First-principles data

With DFT (r2SCAN), we obtain for ordered Hf0.25Zr0.75N (10-12) (P-3m1) an E_vac − EF of 3.56 eV.